{"formula": "neodymium nickel antimonide NdNi2Sb2", "sg": "#129", "case": "element: Ni", "xc": "r2SCAN, with a core hole", "mean Ni 2p3/2 BE (with core hole) [eV]": 852.43, "range of Ni 2p3/2 core-level binding energies across sites [eV]": 0.45}